Computed values

Task: estimate the DFT-PBEsol result for HgCu<sub>2</sub>SiSe<sub>2</sub>Te<sub>2</sub> in Aem2, orthorhombic.
Answer: optical transition energy (median) 2.652 eV

Q: What does DFT-HSE06 give for an In substitutional on Sc (In<sub>Sc</sub>) (12-fold site) in Sc<sub>3</sub>AsTe in P2<sub>1</sub>/m, monoclinic (1 in 18)?
A: The electronic density of states near the Fermi level (within about 0.4 eV) is 0.504 states/eV per atom.

Q: What does rVV10 give for the neutral Se vacancy (V<sub>Se</sub>) (site 2 of 3) in PdTa<sub>2</sub>Se<sub>6</sub> in C2/m, monoclinic (27-atom cell)?
A: The electronic density of states near the Fermi level (within about 0.4 eV) is 0.249 states/eV per atom.

Q: What does DFT-r2SCAN give for the (110) surface of AuAgIn in I4mm (10.1 Å film)?
A: The ⟨d<sub>NN</sub>⟩ is 2.901 angstrom, the geometric slab thickness excluding atomic radii is 7.992 angstrom and the minimum nearest-neighbour distance is 2.895 angstrom.